First-principles data

formula	space group	method	formation energy [eV per atom]
trigonal Al<sub>3</sub>As<sub>2</sub>Sb	P3m1	PET-MAD-S 1.6 (machine-learned potential)	-0.46
Ca4SeSF4	Cmmm	PBEsol	-3.14
cubic Zn<sub>3</sub>PtSn<sub>8</sub>	Pm-3m	HSE06	-0.01
monoclinic BaPbO<sub>3</sub> (barium plumbate)	C2/m	r2SCAN	-1.82